Within DD-PBE0 on HSE06 geometries, a Pt substitutional on Al (Pt(Al)) in AlN (aluminum nitride) (charge 0, spin 3/2, about C3v symmetry, nucleus: N with 3 Al at 1.87 Å and 1 Pt at 2.10 Å, 2.1 Å from the atom with the most spin) is found to have an isotropic ¹⁴N hyperfine coupling a of 6.92 MHz, an axial ¹⁴N hyperfine coupling b (A∥ = a + 2b) of 2.89 MHz, a quadrupole coupling eQVzz/h of ¹⁴N of 2.50 MHz and a net spin on the atom (in its Voronoi cell) of 0.263 electrons.